formula, space group, case, method, calculated E_gap [eV]
TiBaAs2O8, C2/m, -, TASK, 3.58
ZnCdMg2Se4, I-42m, -, PBEsol, 1.59
Pt2SnZrSe8, P2/m, -, HSE06, 0.96
Ni3Au2Zn3, P-4m2, -1.5% uniaxial strain along [001], LDA+SOC, 0.00
Ga2In3As5, C2, -, r2SCAN, 0.35
Ba2SbTaO6, C2/m, -, BLYP, 1.87
AlMo4GeC2, P-6m2, "(10-10) biaxial strain, ε = +1.2%", HSEsol, 0.00
GaMnIrFe, F-43m, -, r2SCAN, 0.00